Computed values

In$_{7}$HgP$_{4}$As$_{4}$ [P1], large pair separation by r2SCAN -> unit-cell edge length a 8.486 Å, length of lattice vector b 8.484 Å, unit-cell parameter c 12.70 Å, shortest Hg–Hg distance 7.175 Å